Simulation summary

| Crystal | Space group | Case | Theory | Remark | Result |
|---|---|---|---|---|---|
| CsSbTeO6 | P312 | - | MACE-MPA-0 (machine-learned potential) | - | K_0 44 GPa |
| Ta4GaSiN2 | P-6m2 | - | PET-OMat-S (machine-learned potential) | - | K_0 214 GPa |
| tin disulfide (SnS2) | R-3m | under uniaxial strain of +4.5% in the [1-100] direction | PET-MAD-S 1.6+D3(BJ) (machine-learned potential) | - | cell volume per atom 23.4 Å³/atom |
| Y2PdAg | Amm2 | - | RPA@r2SCAN | - | heat of formation -0.59 eV per atom |
| InGa2AlSb4 | P-42m | +2% biaxial strain in the (001) plane | GW (G0W0 from r2SCAN) | - | computed band-gap energy 0.54 eV |
| CrRh | Pmma | - | RPA@PBEsol | doubtful: it includes the strain energy of another functional's geometry | heat of formation -0.13 eV per atom |
| BaGeF | R-3m | - | vdW-DF2 | - | computed band-gap energy 0.00 eV |
| CoIn2Cu | P4/mmm | - | LDA | not the ground state | mean density of states in a window of roughly ±0.2 eV centred on E_F 0.552 states/eV per atom; ⟨v_F⟩ 4.573 10⁵ m/s; spin polarization around the Fermi energy -26.03 %; largest local magnetic moment (spin contribution) 0.582 Bohr magnetons |
| MnGaP2O8 | C2 | - | r²SCAN | - | net spin moment 0.33 μ_B/atom |
| BaCoNiSb2 | I-4m2 | - | PBEsol+DMFT | - | maximum dynamically screened moment of a d shell in the paramagnetic state 0.712 Bohr magnetons; largest instantaneous d-electron local moment 1.526 Bohr magnetons; QP mass enhancement 1.798 |
| CoMn3Ni4 | P4/mmm | under uniaxial strain of +0.8% in the [110] direction | LDA | not the ground state | mean density of states in a window of roughly ±0.2 eV centred on E_F 1.535 states/eV per atom; spin polarization around the Fermi energy -0.07 %; largest local magnetic moment (spin contribution) 1.638 Bohr magnetons |
| Mg3CdO4 | P-6m2 | at the lattice parameters of Mg3ZnO4 | LDA | - | computed band-gap energy 1.66 eV |